When atomic hydrogen adsorbed on the Si-terminated (111) surface of NiSi2 with 3.5 preadsorbed CH3 per nm² (supercell area of 1.15 nm²) is calculated with rev-vdW-DF2 (remark: this method missed its lab check on clean surfaces), the formation energy relative to H2(g) is -0.25 eV and the adsorption energy difference from the bare surface (positive if weaker) is 0.03 eV. When Al(CH3)2 adsorbed on Al-terminated RuAl(100) precovered with 2.5 Me-amd per nm² (1.61 nm² cell, Me-amd: N,N'-dimethylacetamidinate) is calculated with rev-vdW-DF2 (remark: this method missed its lab check on clean surfaces), the formation energy w.r.t. Al(s) + CH4(g) + H2(g) is 1.01 eV. We ran DD-PBE0 on the F_O defect in amorphous InGaZnO4 with a low mass density of 5.24 g cm⁻³ (O site with d(O–Ga) = 1.87 Å and d(O–In) = 2.11, 2.15 Å in the defect-free cell, εF at CBM, μ = ½E(F2) and ½E(O2)) (remark: a learned potential made the glass; not checked against measurements; one site in one model; it settled at another place or with other bonds) and found that its ΔEf (charge +1) is -0.08 eV. We ran rev-vdW-DF2 on the Al(CH3CH(CH2)CH3)Cl adsorbate on the NiAl(100) slab with a terminating Al layer (remark: this method missed its lab check) and found that its formation energy referenced to solid Al and gas-phase CH4, HCl and H2 is -0.25 eV. We ran r²SCAN on interstitial O in amorphous In2O3 (at a site where it rests at charge 0 as a peroxide ion, with O bonded to In at 2.20 Å, In at 2.49 Å, In at 2.58 Å, In at 2.65 Å, and O bonded to In at 2.21 Å, In at 2.27 Å, In at 2.31 Å, Fermi level at the conduction band minimum, against ½O2) (remark: a learned potential made the glass; not checked against measurements, and a related check on crystals missed; a single hole may be bound too weakly; one site in one model; a lower form of another sort isn't counted) and found that its ΔEf (charge -1) is 0.65 eV. When Ir(CH2CHCH2) adsorbed on the mixed aluminum/iridium-terminated (110) face of IrAl already covered with 5.9 AlCl species per square nanometer (supercell area of 1.02 nm²) is calculated with optB88-vdW//rev-vdW-DF2 (remark: the same calculation in rev-vdW-DF2 missed its lab check on clean surfaces; an adsorbed state may be short-lived), the formation energy w.r.t. Ir(s) + CH4(g) + H2(g) is 1.60 eV and the adsorption energy difference from the bare surface (positive if weaker) is -1.36 eV. When cyclo[CH2CH2CHCHCH2CHCHCH](ads) on Rh(100) is calculated with rev-vdW-DF2 (remark: this method missed its lab check; some starts fell apart, so it may be short-lived), the formation energy with CH4(g) and H2(g) as reference states is 5.81 eV. We ran HISS on interstitial H near the GeO2/Ge(110) interface (7.7 Å into the Ge from interface 1, bonded to 2 Ge at charge +1 and to 1 Ge at charge -1, EF at the Ge VBM, vs. H2 molecules) (remark: one site in one model; not checked against measurements) and found that its ΔEf, charge state +1 is 1.14 eV and its ΔEf, charge state 0 is 1.99 eV. When SiH3 adsorbed on an Ir(111) slab already carrying 2.5 Me-amd per nm² (1.61 nm² cell, Me-amd: N,N'-dimethylacetamidinate) is calculated with RPBE//rev-vdW-DF2 (remark: the same calculation in rev-vdW-DF2 missed its lab check on clean surfaces; a bond is so stretched that an adsorbate may be little more than its pieces), the formation energy with SiH4(g) and H2(g) as reference states is -1.28 eV. We ran r²SCAN on interstitial H near the interface of Al2O3 on In0.5Ga0.5As(110) (0.2 Å into the amorphous Al2O3 from interface 2, the lower (110) face of In0.5Ga0.5As against Al2O3, bonded to 1 As at charge +1, bonded to 1 Al + 1 Ga at charge -1, Fermi level at the VBM of In0.5Ga0.5As, against H2 molecules) (remark: one site in one model; includes a wider rearrangement of the stack; not checked against measurements) and found that its ΔEf, charge state -1 is 0.59 eV. When Al(C2H5)Cl on the (101) face of Al/Cu-terminated θ-CuAl2 is calculated with rev-vdW-DF2 (remark: this method missed its lab check), the formation energy referenced to solid Al and gas-phase CH4, HCl and H2 is -0.65 eV. We ran RPBE//rev-vdW-DF2 on O adatom on the Mo(321) surface with an initial Br areal density of 6.3 nm⁻² (supercell area of 1.11 nm²) (remark: the same calculation in rev-vdW-DF2 missed its lab check on clean surfaces) and found that its formation energy with H2O(g) and H2(g) as reference states is -0.96 eV and its adsorption energy difference from the bare surface (positive if weaker) is 0.46 eV.